Simulation summary

Formula & Symmetry & Method & Bulk modulus [GPa] & expt. \\
\hline
orthorhombic TbPtSi & Pnma & DFT-r2SCAN & 139 & - \\
tetragonal HfPt4Cu3 & I4/mmm & DFT-r2SCAN & 210 & - \\
rhombohedral Tl3ZrSb3S8 & R-3m & r2SCAN+rVV10 & 44 & - \\
orthorhombic Sr2Zn3Al5 & Ibam & DFT-r2SCAN & 61 & - \\
monoclinic Yb5Pt2 & C2/c & DFT-r2SCAN & 50 & - \\
hexagonal Zr2Ga & P-62m & DFT-r2SCAN & 111 & - \\
tetragonal Sr2Cu3AuGe4 & P-4m2 & DFT-r2SCAN & 80 & - \\
InSn2Br5 & I4/mcm & r2SCAN+rVV10 & 18 & - \\
paraelectric BaAl2O4 & - & DFT-r2SCAN & 94 & - \\
orthorhombic MgSnP14 & Pnma & DFT-r2SCAN & 25 & - \\
C7H8S & P21/c & r2SCAN+rVV10 & 11 & - \\
tetragonal V4Ru5In & P4/mmm & DFT-r2SCAN & 225 & - \\
Hf6C2N3 & P-31m & DFT-r2SCAN & 227 & - \\
orthorhombic V6GaAl5 & Immm & DFT-r2SCAN & 113 & - \\
Ti3Ta3Pt2 & Pmm2 & DFT-r2SCAN & 207 & - \\
orthorhombic LiMn4O8 & P212121 & r2SCAN+U & 120 & - \\
2H-WS2 & P63/mmc & r2SCAN+rVV10 & 58 & bulk modulus 61 GPa \\
tetragonal Mg4PtAu & P4/mmm & DFT-r2SCAN & 67 & - \\
Sc6RuIr5 & Cmmm & DFT-r2SCAN & 177 & - \\
hexagonal Ba5Zn5In & P-6m2 & DFT-r2SCAN & 25 & - \\
Sr2Mn2P2N & C2/m & DFT-r2SCAN & 64 & - \\
orthorhombic TmRuSi & Pnma & DFT-r2SCAN & 148 & - \\
monoclinic Cs2GeS4 & C2/m & r2SCAN+rVV10 & 18 & - \\
AlSiO3(OH) & P21/c & DFT-r2SCAN & 140 & - \\